Simulation summary

quartz (silica) (P3<sub>2</sub>21), germanium replacing silicon adjacent to germanium replacing silicon, charge -1, spin 1/2, about C1 symmetry, nucleus: Ge with 4 O at 1.72 to 1.75 Å, part of the defect, 2.87 Å from the atom with the most spin
functional: HSE06
remark: this charge is never the stable one
C<sub>Q</sub>(⁷³Ge): 40.4 MHz
η<sub>Q</sub>: 0.33
spin density integrated over the atom's Voronoi cell: 0.023 electrons
spin-up minus spin-down s occupation in the atom's PAW sphere: -0.001 electrons
net p-electron spin within the atom's projector augmented-wave sphere: -0.006 electrons
integrated d spin density inside the atomic PAW sphere: 0.001 electrons

α-quartz GeO2 (P3121), N on O's site, charge +1, spin 1, about C1 symmetry, nucleus: Ge with 3 O at 1.71 to 1.73 Å and 1 N at 1.93 Å, 1.93 Å from the atom with the most spin
functional: HSE06
remark: a lower, rearranged state exists
C<sub>Q</sub>(⁷³Ge): -58.1 MHz
η<sub>Q</sub>: 0.12
spin density integrated over the atom's Voronoi cell: -0.004 electrons
spin-up minus spin-down s occupation in the atom's PAW sphere: -0.006 electrons
net p-electron spin within the atom's projector augmented-wave sphere: -0.017 electrons
integrated d spin density inside the atomic PAW sphere: 0.006 electrons

wurtzite aluminum nitride, germanium replacing aluminum, charge 0, spin 1/2, about Cs symmetry, nucleus: Ge with 4 N at 1.97 to 2.00 Å, part of the defect and with the most spin
functional: r²SCAN on HSE06 geometries
remark: this charge is never the stable one
C<sub>Q</sub>(⁷³Ge): 15.9 MHz
spin density integrated over the atom's Voronoi cell: 0.270 electrons

monoclinic gallium oxide, germanium replacing gallium adjacent to a vacant gallium site, charge 0, spin 1, on the Ga site with 4 O at a mean 1.84 Å and the Ga site with 4 O at a mean 1.84 Å, about C2h symmetry, nucleus: Ge with 6 O at 1.90 to 1.93 Å, part of the defect, 3.72 Å from the atom with the most spin
functional: PBEsol on HSE06 geometries
C<sub>Q</sub>(⁷³Ge): -12.7 MHz
spin density integrated over the atom's Voronoi cell: -0.001 electrons